## gas-phase ion-pair formation e⁻ + InEtCl2 → InCl2⁻ + C2H5⁺ + e⁻
PBE0-D3(BJ)//ωB97X-D3(BJ) results
remark: not checked against measurements
thermodynamic threshold (T = 0 K): 7.32 eV

## dissociative ionization of gaseous RuI(CO) by electron impact to give RuI + CO⁺ + 2 e⁻
PBE0-D3(BJ)//ωB97X-D3(BJ) results
remark: not checked against measurements; a ground state's spin is unsure
thermodynamic threshold (T = 0 K): 16.03 eV

## Al(NH₃) + H⁻ channel of DEA to gaseous AlH(NH₃)
r2SCAN-D4//ωB97X-D3(BJ) results
remark: not checked against measurements; a structure keeps a stray imaginary mode
thermodynamic threshold (T = 0 K): 2.27 eV

## EI fragmentation of gaseous Si(SiH₃) to Si⁺ (Si(SiH₃) + e⁻ → Si⁺ + SiH₃ + 2e⁻)
r2SCAN-D4//ωB97X-D3(BJ) results
remark: not checked against measurements
thermodynamic threshold (T = 0 K): 10.70 eV

## gas-phase EI fragmentation pathway SO(OH)₂ + e⁻ → SO₂(OH) + H⁺ + 2e⁻, parent molecule: sulfurous acid
CCSD(T)//ωB97X-D3(BJ) results
remark: not checked against measurements
thermodynamic threshold (T = 0 K): 17.34 eV

## gas-phase EI fragmentation pathway GeFBr + e⁻ → GeBr + F⁺ + 2e⁻
CCSD(T)//ωB97X-D3(BJ) results
remark: not checked against measurements
thermodynamic threshold (T = 0 K): 22.70 eV

## the gas-phase dissociative ionization e⁻ + BMeI2 → BI2⁺ + CH3 + 2 e⁻
B2GP-PLYP-D3(BJ)//ωB97X-D3(BJ) results
remark: not checked against measurements
thermodynamic threshold (T = 0 K): 11.01 eV

## gas-phase dissociative ionization e⁻ + (SiMe2OMe)2O → CH3OSi(CH3)2OSi(CH3)2OCH2⁺ (rearranged) + H + 2 e⁻, parent molecule: 1,3-dimethoxytetramethyldisiloxane
ωB97M-V//ωB97X-D3(BJ) results
remark: not checked against measurements
thermodynamic threshold (T = 0 K): 9.73 eV

## gas-phase dissociative electron attachment e⁻ + HfF(NMe2)2 → Hf(NMe2)2⁻ + F
B2GP-PLYP-D3(BJ)//ωB97X-D3(BJ) results
remark: not checked against measurements
thermodynamic threshold (T = 0 K): 6.77 eV

## gas-phase ion-pair formation e⁻ + ZnEt(NEt2) → ZnEt⁻ + NEt2⁺ (rearranged) + e⁻
r2SCAN-D4//ωB97X-D3(BJ) results
remark: not checked against measurements
thermodynamic threshold (T = 0 K): 7.40 eV

## gas-phase ion-pair formation e⁻ + MoOCl(NEtMe) → MoCl(NEtMe)⁺ (rearranged) + O⁻ + e⁻
r2SCAN-D4//ωB97X-D3(BJ) results
remark: not checked against measurements; a ground state's spin is unsure
thermodynamic threshold (T = 0 K): 11.75 eV

## gas-phase dissociative electron attachment e⁻ + SiF(NMe2) → Si(NMe2) + F⁻
ωB97M-V//ωB97X-D3(BJ) results
remark: not checked against measurements
thermodynamic threshold (T = 0 K): 3.07 eV

## gas-phase dissociative ionization e⁻ + guan → (CH3)2NCNCH(CH3)2 + NiPr⁺ (rearranged) + 2 e⁻, parent molecule: the neutral radical of the N,N'-diisopropyl-2-dimethylamidoguanidinato ligand
PBE0-D3(BJ)//ωB97X-D3(BJ) results
remark: not checked against measurements
thermodynamic threshold (T = 0 K): 9.58 eV

## the gas-phase dissociative ionization e⁻ + TaF5(NMe3) → TaF4(NMe3)⁺ + F + 2 e⁻
PBE0-D3(BJ)//ωB97X-D3(BJ) results
remark: not checked against measurements
thermodynamic threshold (T = 0 K): 12.17 eV

## the gas-phase dissociative ionization e⁻ + SOCl → SO⁺ + Cl + 2 e⁻
PBE0-D3(BJ)//ωB97X-D3(BJ) results
remark: not checked against measurements
thermodynamic threshold (T = 0 K): 12.96 eV

## dissociative ionization of gaseous In(OH₂) to In + H₂O⁺ + 2 e⁻ by electron impact
r2SCAN-D4//ωB97X-D3(BJ) results
remark: not checked against measurements
thermodynamic threshold (T = 0 K): 12.52 eV

## gas-phase dissociative ionization e⁻ + HfBr(NMe2) → Hf(NMe2)⁺ + Br + 2 e⁻
ωB97M-V//ωB97X-D3(BJ) results
remark: not checked against measurements; the spin-orbit correction may lower a closed shell slightly too much
thermodynamic threshold (T = 0 K): 10.35 eV

## InHCl + F⁻ channel of DEA to gaseous InHFCl
CCSD(T)//ωB97X-D3(BJ) results
remark: not checked against measurements
thermodynamic threshold (T = 0 K): 1.50 eV

## dissociative ionization of gaseous Si(NCO) to Si + NCO⁺ + 2 e⁻ by electron impact
ωB97M-V//ωB97X-D3(BJ) results
remark: not checked against measurements
thermodynamic threshold (T = 0 K): 16.38 eV

## the gas-phase dissociative ionization e⁻ + B(NH2)3 → B(NH2)2⁺ + NH2 + 2 e⁻
ωB97M-V//ωB97X-D3(BJ) results
remark: not checked against measurements
thermodynamic threshold (T = 0 K): 11.07 eV

## the gas-phase dissociative ionization e⁻ + RhCp2 → RhCp⁺ + Cp + 2 e⁻
B2GP-PLYP-D3(BJ)//ωB97X-D3(BJ) results
remark: not checked against measurements
thermodynamic threshold (T = 0 K): 10.56 eV

## gas-phase dissociative ionization e⁻ + Rh(EtCp)(cod) → Rh(cod) + EtCp⁺ + 2 e⁻, cod: 1,5-cyclooctadiene
PBE0-D3(BJ)//ωB97X-D3(BJ) results
remark: not checked against measurements; a ground state's spin is unsure
thermodynamic threshold (T = 0 K): 11.69 eV

## Co(CO)₄ + H⁻ channel of DEA to gaseous CoH(CO)₄
ωB97M-V//ωB97X-D3(BJ) results
remark: not checked against measurements; the double hybrid and the other functionals disagree
thermodynamic threshold (T = 0 K): 1.74 eV

## gas-phase ion-pair formation e⁻ + W(CO)4(NCMe) → W(CO)3(NCMe)⁻ + CO⁺ + e⁻, NCMe: acetonitrile
B2GP-PLYP-D3(BJ)//ωB97X-D3(BJ) results
remark: not checked against measurements
thermodynamic threshold (T = 0 K): 14.37 eV

## gas-phase ion-pair formation e⁻ + SiMe2(OSiMe3)2 → (CH3)3SiOSi(CH3)OSi(CH3)3⁺ + CH3⁻ + e⁻, parent molecule: octamethyltrisiloxane
r2SCAN-D4//ωB97X-D3(BJ) results
remark: not checked against measurements
thermodynamic threshold (T = 0 K): 9.48 eV

## gas-phase dissociative electron attachment e⁻ + InMe(hfac) → InMe⁻ + hfac, hfac: hexafluoroacetylacetonato
r2SCAN-D4//ωB97X-D3(BJ) results
remark: not checked against measurements
thermodynamic threshold (T = 0 K): 2.61 eV

## polar dissociation of an isolated HfO(OH) molecule to Hf(OH)⁺ and O⁻ by electron impact
B2GP-PLYP-D3(BJ)//ωB97X-D3(BJ) results
remark: not checked against measurements
thermodynamic threshold (T = 0 K): 12.56 eV

## dissociative ionization of gaseous RuBr₂(CO) by electron impact to give RuBr₂ + CO⁺ + 2 e⁻
r2SCAN-D4//ωB97X-D3(BJ) results
remark: not checked against measurements
thermodynamic threshold (T = 0 K): 15.63 eV

## gas-phase dissociative ionization e⁻ + BMe2(OH2) → BMe2⁺ + H2O + 2 e⁻
r2SCAN-D4//ωB97X-D3(BJ) results
remark: not checked against measurements
thermodynamic threshold (T = 0 K): 6.34 eV

## SiBrI₂ + F⁻ channel of DEA to gaseous SiFBrI₂
B2GP-PLYP-D3(BJ)//ωB97X-D3(BJ) results
remark: not checked against measurements
thermodynamic threshold (T = 0 K): 2.78 eV

## gas-phase dissociative ionization e⁻ + Ir(CNMe) → Ir + CNMe⁺ + 2 e⁻, CNMe: methyl isocyanide
CCSD(T)//ωB97X-D3(BJ) results
remark: not checked against measurements; some of this molecule's thresholds have a large triples correction
thermodynamic threshold (T = 0 K): 14.02 eV

## gas-phase ion-pair formation e⁻ + Mg(NH2)(NEt2) → Mg(NH2)⁻ + NEt2⁺ (rearranged) + e⁻
r2SCAN-D4//ωB97X-D3(BJ) results
remark: not checked against measurements
thermodynamic threshold (T = 0 K): 7.11 eV